Crystal & Symmetry & System & Theory & Remark & Result \\
\hline
Zr at the Σ5 (310)[001] symmetric tilt grain boundary in fcc Al & - & one solute atom per 1.01 nm² & PBEsol & only its sign in r2SCAN was checked against measurements; may depend on the cell's size & free-surface minus interface segregation energy per solute atom (Rice-Wang, negative = embrittling), with the most stable site on either fracture surface 0.66 eV \\
subsurface O interstitial in Ru(10-11) & - & least strongly bound atom of the O adlayer (15.1 nm⁻², 10 per cell), lowest-energy site at a depth of 2.15 to 4.3 Å, other adatoms remaining on the surface & RPBE on rescaled rev-vdW-DF2 geometries & the same calculation in rev-vdW-DF2 missed its lab check on pure metals & ΔE vs. O(ads) 2.32 eV \\
4H-SiC & - & Ti$_{Si}$-Mg$_{Si}$ complex, 4H polytype, charge 0, spin 1, on the quasi-cubic site of Si and the quasi-cubic site of Si, about C1 symmetry, nucleus: Si with 4 C at 1.84 to 1.88 Å, 3.78 Å from the atom with the most spin & HSE06 & the ground state is unsure; the isotropic part lacks core polarization & ²⁹Si principal hyperfine coupling constant (smallest in magnitude) 13.8 MHz; middle principal silicon-29 HFC value by magnitude 14.1 MHz; ²⁹Si principal hyperfine coupling constant of largest magnitude 14.8 MHz \\
the gas-phase dissociation PMe2(SiMe3)⁺ → PMe2 + SiMe3⁺ & - & - & ωB97M-V//ωB97X-D3(BJ) & not checked against measurements & ΔE$_{diss}$(0 K) 1.89 eV \\
the reaction Rh(cod)(Cp)* + O* → Rh(cyclo[CH2CH2CHCHCH2CHCHCH])(Cp)* + OH* on Rh(100) & - & cod: 1,5-cyclooctadiene & harmonic transition-state theory on optB88-vdW//rev-vdW-DF2 & the same calculation in rev-vdW-DF2 missed its lab check on barriers; a lower path, on which other bonds change too, may exist & lg(k$_f$/s⁻¹) at 200 °C, site-normalised, unit coverages -2.0; lg(k$_f$/s⁻¹) at 300 °C, site-normalised, unit coverages 0.6; lg(k$_f$/s⁻¹) at 400 °C, site-normalised, unit coverages 2.4 \\
IrCl(CO)$_3$* → IrCl(CO)$_2$* + CO* on C$_2$H$_5$-precovered (3.9 nm⁻²) Al/Ir-terminated IrAl(110) & - & cell cross-section 1.02 nm^2 & harmonic transition-state theory on rev-vdW-DF2 & this method missed its lab check on clean surfaces' barriers; may be too fast, as any rise to the separated fragments isn't counted & log10 of the rate constant of the forward reaction in s⁻¹ at 200 °C 8.9; log10 of the rate constant of the forward reaction in s⁻¹ at 300 °C 9.6; log10 of the rate constant of the forward reaction in s⁻¹ at 400 °C 10.1 \\
the reaction ZrCp2Cl2* → ZrCpCl2* + (Cp)* on Al-terminated D023-ZrAl3(110) & - & - & harmonic transition-state theory on rev-vdW-DF2 & this method missed its lab check on barriers; DFT didn't follow the whole path & log10 of the rate constant of the forward reaction in s⁻¹ at 200 °C 1.5; log10 of the rate constant of the forward reaction in s⁻¹ at 300 °C 3.6; log10 of the rate constant of the forward reaction in s⁻¹ at 400 °C 5.1; log10 of the reverse rate constant in s⁻¹ at 300 °C, per site at unit coverages -2.1; log10 of the probability of reaction per surface impingement from the gas at 300 °C -5.5 \\
thermal ALD of CuAl on Al/Cu-terminated η2-CuAl(001) (axes b < c < a) from Cu(dmap)2, then Al(CH3)2Cl, then H2 & - & doses: 10 Pa for 2 s then 100 Pa for 10 s then 100 Pa for 10 s, with 5 s purges, dmap: 1-dimethylamino-2-propoxide & a mean-field microkinetic model on rev-vdW-DF2 (worse than guessing on published processes) & this model missed its lab check; growth from the precursor alone may be false; the precursor already loosens a ligand as it lands; the model has no sink for the precursor's carbon, so any that stays limits growth; saturation is unsure, as dense layers rebuild the surface; by-products leave only because the model's crowding weakens their binding; unlimited, CVD-like growth from an endless supply of gas, off the film's composition, with solid C favoured; not yet steady & net Al loading per cycle at T = 200 °C 0.032 atoms/nm²; net Cu loading per cycle at T = 200 °C 2.0 atoms/nm² \\
(111) surface of iridium with 25% of its fcc hollows occupied by oxygen in a 2×2 superstructure & - & Cl atom (bonded to Si, and to Ir of the surface) of intact adsorbed SiMeCl3, θ = 0.98 nm⁻² & r2SCAN ΔSCF on r2SCAN+rVV10 geometries & its lab check passed, but had no case like this; at best metastable, as a reacted form is lower & Cl 2p3/2 binding energy (referenced to the Fermi level, calibrated to one measured line) 199.55 eV \\
amorphous ternary oxide containing gallium and zinc in a mole ratio of 1 to 1 & - & O atom (bonded to 3 Ga; 2.97 Å from the defect) at an O vacancy holding one H (charge +1; as H on metal; the missing O was bonded to 1 Ga and 2 Zn; nearest metals Zn at 1.6 Å, Zn at 1.9 Å, Ga at 2.8 Å, Ga at 3.2 Å and Ga at 3.4 Å) & r2SCAN & such values missed their lab check; a learned potential made the glass; includes a lasting rearrangement of the glass & electric quadrupole coupling constant C_Q of the O-17 nucleus 4.79 MHz; electric field gradient asymmetry parameter 0.35 \\
fluorinated monoclinic HfO2(-111), with 18.3 F per nm² & - & surface Hf atom (bonded to 3 O and 4 F, and to I of the adsorbate; 2.3 Å below the adsorbate-free surface's top heavy atom) beside intact adsorbed HfI4, coverage 0.76 per nm² & PBEsol ΔSCF on r2SCAN+rVV10 geometries & its lab check passed, but had no case like this; the surface is metastable, as it has a lower form; its calibration, in a metal, may not carry over; at best metastable, as a reacted form is lower; a bond of the surface opens; less sure, as electrons probably drifted into a level that the hole pulls down; less sure for a transition metal in a compound & binding energy E$_b$ of the hafnium 4f7/2 level with respect to the vacuum level of the surface without adsorbates (calibrated to one measured line) 23.95 eV \\
Si(OH)$_3$-NHSiH$_3$ + H$_3$PO$_4$ reaction in water (Si–N bond breaking, silicon nitride cluster model) & - & 1 additional explicit water molecule(s), etchant 1 mol/L, associative pathway & ωB97M-V/SMD//B3LYP-D4 & this method missed its lab check & Gibbs free energy of the reactant complex relative to the separated reactants at 25 °C 18.4 kJ/mol; ΔG$_{TS1}$ relative to the sum of the isolated reactants (Si–O bond making, T = 25 °C) 34.2 kJ/mol; free energy ΔG of the reaction intermediate referenced to infinitely separated reactants (adduct, 25 °C) -7.4 kJ/mol; ΔG of TS2 vs. separated reactants (Si–N cleavage, 25 °C) 12.1 kJ/mol; product-complex free energy at 25 °C, referenced to the free reactants -36.6 kJ/mol \\
amorphous In-Ga-Zn-O (In:Ga:Zn = 2:1:3) & - & Zn atom (bonded to 5 O; 2.56 Å from the defect) at interstitial H (charge -1; as H on metal; nearest metals Zn at 1.7 Å, Zn at 1.7 Å, Zn at 2.6 Å, Zn at 2.7 Å and Zn at 3.0 Å) & LAK on r2SCAN geometries & such values missed their lab check; a learned potential made the glass; usually not the lowest form at this charge; includes a lasting rearrangement of the glass & ⁶⁷Zn NMR quadrupolar coupling parameter C_Q 13.4 MHz \\
MoO$_2$Br$_2$(a) → MoOBr$_2$(a) + O(a) on the Mo(321) surface with a preadsorbed bromine density of 6.3 atoms/nm² & - & cell cross-section 1.11 nm^2 & r2SCAN+rVV10//rev-vdW-DF2 & the same calculation in rev-vdW-DF2 missed its lab check on clean surfaces' barriers; the layer rearranges into a higher form than its reference, and a lower one may exist & forward barrier E$_a$,fwd, referenced to the adsorbed reactant 0.58 eV; energy of the activated complex relative to the reactant in the gas phase -3.57 eV; transition-state energy relative to that on the clean surface, both referenced to the gas phase 3.40 eV \\
Si3Ge (P-4m2) with Sb on 1.04% of the Si sites (3.8×10²⁰ cm⁻³) & - & ordered alloy, periodic array of neutral dopants, site beside 2 Si and 2 Ge, at the undoped r2SCAN lattice, site symmetry mm2, no spin-orbit coupling & LAK on r2SCAN geometries & the same calculation in HSE06 missed its lab check; another form is close in energy, and other methods may prefer it; the sampled k-points may miss some valleys & optical mass of the pristine host at the same free-electron density with compensating jellium 0.440 mₑ; unscreened plasma frequency of the undoped host with the same number of electrons in a jellium background 1.09 eV \\
amorphous ternary oxide containing gallium and zinc in a mole ratio of 2 to 1 & - & Ga atom (bonded to 4 O; 2.19 Å from the defect) at an O vacancy (charge 0; the missing O was bonded to 3 Ga; nearest metals Ga at 1.5 Å, Ga at 1.9 Å, Ga at 2.2 Å, Ga at 3.1 Å and Zn at 3.4 Å) & HSE06 on r2SCAN geometries & such values missed their lab check; a learned potential made the glass; includes a lasting rearrangement of the glass & quadrupole interaction constant C_Q of the ⁷¹Ga nucleus 34.9 MHz \\
aqueous cleavage of the Zn-O bond of Zn(OH)(H2O)2-OSn(OH)3 (a cluster model of an oxide of In, Ga, Zn or Sn, such as IGZO or ITO) by HF with H3O⁺ & - & 3 extra explicit H2O, [preassociated etchant] = 1 M, via initial coordination of the entering group to the metal & r2SCAN-D4/SMD//B3LYP-D4 & this method missed its lab check; the change with temperature is unreliable; the metal has fewer neighbors than in many solids, so may react far more easily than its film; the metal may hold too few waters; ωB97M-V's barriers on metals are below measured ones; forms with a further bridge, which can be much lower, were left out & log10 of the pseudo-first-order Eyring rate constant per bond in s⁻¹ at 80 °C and 1 mol/L preassociated etchant 7.1 \\
zircon (ZrSiO$_4$) & - & V$_{O}$-S$_{O}$ complex, ground-state configuration along the migration path & PBEsol & not checked against measurements & min eig(P$_{ij}$), elastic dipole tensor, q = +2, E$_F$ − E$_{VBM}$ = 0 (positive for expansion) 2.8 eV; intermediate principal component of the defect elastic dipole in charge state +2, Fermi energy at the valence-band maximum, positive for a defect that expands the host 11.2 eV; maximum eigenvalue of the elastic dipole tensor P$_{ij}$ for q = +2 and E$_F$ = E$_{VBM}$ (positive = expansive) 18.8 eV \\
amorphous In-Ga-Zn-O (In:Ga:Zn = 2:1:1) & - & In atom (with a share of the trapped electrons; neighbours O at 2.13, 2.16, 2.24 and 2.28 Å; nearest metal Zn at 2.85 Å; 1.81 Å from the defect) at an O vacancy (charge 0; the missing O was bonded to 3 In and 1 Zn; nearest metals In at 1.8 Å, Zn at 2.1 Å, In at 2.3 Å, In at 2.3 Å and Ga at 3.3 Å) & r2SCAN & a learned potential made the glass & sphere-projected s population difference for the same atom (defective minus defect-free) 0.17 \\
α-quartz SiO$_2$ & P3$_2$21, #154 & Sn$_{Si}$-Al$_{Si}$ complex, charge 0, spin 1/2, about C1 symmetry, nucleus: Si with 4 O at 1.59 to 1.62 Å, 3.34 Å from the atom with the most spin & HSE06 & HSE06, which gave the structure, may spread the hole too far; the isotropic part lacks core polarization & ²⁹Si principal hyperfine coupling constant (smallest in magnitude) 0.62 MHz; middle principal silicon-29 HFC value by magnitude 1.71 MHz; ²⁹Si principal hyperfine coupling constant of largest magnitude 1.82 MHz \\
initially bare MgO(100), after replacing 2.8 O per nm² by S & - & reaction O(surface) + H2S(g) → S(surface) + H2O(g), 1.41 nm² cell & rev-vdW-DF2//r2SCAN+rVV10 & not checked against measurements & mean ΔE$_{rxn}$ from zero up to this coverage 0.44 eV; coverage-averaged reaction energy, 0.7 nm⁻² → this coverage 0.49 eV \\
ZrO2/SiO2 on Si(001) & - & interstitial H (charge 0; spin moment 1 μB; 1.3 Å into the amorphous SiO2 from the Si/SiO2 interface at the channel's upper face; nearest its centre are H at 0.0 Å, Si at 1.5 Å and O at 2.5 Å) in a stack & PBEsol on HSE06 geometries & atoms' shifts narrowly missed their lab check; one small model of the interface & change in initial-state Si 2p binding energy caused by the defect at one atom 1.5 Å from its centre -0.04 eV; mean initial-state O 1s core-level shift (CLS) in binding energy due to the defect for 2 atoms at 2.5 Å from its centre 0.01 eV; change in initial-state O 1s binding energy caused by the defect at one atom 2.6 Å from its centre 0.02 eV; change in initial-state O 1s binding energy caused by the defect at one atom 2.8 Å from its centre 0.02 eV; mean initial-state O 1s core-level shift (CLS) in binding energy due to the defect for 2 atoms at 3.0 Å from its centre 0.03 eV; change in initial-state Si 2p binding energy caused by the defect at one atom 3.0 Å from its centre 0.01 eV \\
wurtzite GaN & P6$_3$mc, #186 & Zn$_{Ga}$-Mg$_{Ga}$ complex, charge -1, spin 1/2, about C1 symmetry, nucleus: Mg with 4 N at 2.01 to 2.10 Å, part of the defect, 2.1 Å from the atom with the most spin & DD-PBE0 on HSE06 geometries & - & C$_Q$(²⁵Mg) 8.00 MHz; integrated spin magnetization in the atom's Voronoi volume 0.014 electrons \\
SiHF$_3$ + BH$_3$ → SiH$_2$F$_2$ + BH$_2$F (gas-phase ligand exchange) & - & - & PBE0-D3(BJ)//ωB97X-D3(BJ) & not checked against measurements & enthalpy of reaction at 298 K 4.8 kJ/mol \\